YZn2Ga3 [P-1] by DFT-r2SCAN -> field gradient Vzz (Y) 2.21 ×10²¹ V/m², field gradient's asymmetry (Y) 0.66
Cs2NiSF6 [I4/mmm] by r²SCAN+U shifted to the HSE06 gap -> onset of direct absorption at 1 per μm 4.40 eV, theoretical onset above band gap 0.32 eV, onset of direct absorption at 10 per μm 5.31 eV, direct absorption at 589 nm 0.00 per μm, efficiency of an ideal solar cell 0.5 μm thick by direct absorption 0.0 %